Calculated properties

clean AlN(10-10) surface, ordered monolayer of the phosphonic acid C11H23O3P (R-PO(OH)2 → RPO3H* + H*, R = undec-10-enyl, H* on a surface anion), grafting density 2.59 molecules/nm², 2 per simulation cell by BEEF-vdW on rev-vdW-DF2 geometries (remark: this kind of calculation missed its lab check; such changes were mostly too negative; protons moved, so the layer isn't quite the equation's product) => Φ_coated − Φ_uncoated (step in E_vac at zero band bending) 1.10 eV
bare rutile SnO2(110), ordered monolayer of the carboxylic acid C7H5F9O2 (R-COOH → RCOO* + H*, R = 1H,1H,2H,2H-perfluorohexyl, H* on a surface anion), grafting density 1.86 molecules/nm², 2 per simulation cell by r2SCAN+rVV10 on rev-vdW-DF2 geometries (remark: this kind of calculation missed its lab check; sensitive to the slab's thickness; such changes were mostly too negative) => Φ_coated − Φ_uncoated (step in E_vac at zero band bending) -1.59 eV
unmodified aluminum (111), ordered monolayer of the amine C4H11N (R-NH2 → RNH2*, R = butyl), grafting density 4.15 molecules/nm², 2 per simulation cell by rev-vdW-DF2 (remark: this kind of calculation missed its lab check; such changes were mostly too negative; a thicker slab binds a little more weakly; its size may be too small, as electrons may leak into the layer) => ΔΦ -2.35 eV
bare monoclinic ZrO2(001), ordered monolayer of the sulfonic acid C4H10O3S (R-SO3H → RSO3* + H*, R = butyl, H* on a surface anion), 3.73 molecules per nm², 1 per cell by BEEF-vdW on rev-vdW-DF2 geometries (remark: this kind of calculation missed its lab check; such changes were mostly too negative; the surface may rebuild to a lower form) => Φ_coated − Φ_uncoated (step in E_vac at zero band bending) -0.79 eV